Computed values

According to r²SCAN+rVV10, a-Zn0.67Ga0.33O1.16 (remark: a learned potential made the glass) has an electronic dielectric constant of 3.95 and a static dielectric constant of 11.9. According to r²SCAN+rVV10, a-Si0.47Al0.25Zn0.16La0.12O1.66 (remark: a learned potential made the glass) has a mean Born charge (Al) of 2.72 e, a mean Born charge (La) of 3.91 e, a mean Born charge (O) of -1.79 e, a mean Born charge (Si) of 3.17 e and a mean Born charge (Zn) of 2.07 e.